{"formula": "Li2Ni13Au5", "sg": "P1, triclinic", "case": "close dopant pair", "xc": "PBEsol", "shortest Li–Li distance [Å]": 2.627}